Crystal	Functional	Remark	Percentage of magnetic-ion-derived states at the poorer edge of the DMFT gap Eg, reported as 0 if Eg is zero or set by a wide band [%]
perovskite SmVO3	PBEsol+DMFT at 600 K	4f levels left out	84